Calculated properties

compound; system; theory; remark; formation energy from the elements [eV per atom]
Al4InGaTe3Se3; two-dimensional crystal; DFT (LDA); doubtful: it includes the strain energy of another functional's geometry; -0.42